TiNbCN [C2/m] by DFT-PBEsol (remark: without LO-TO splitting) → highest-frequency Γ mode without LO–TO splitting 680 cm-1
RhCoZnAl [F-43m] by SevenNet-l3i5 (machine-learned potential) (remark: without LO-TO splitting) → highest-frequency Γ mode without LO–TO splitting 282 cm-1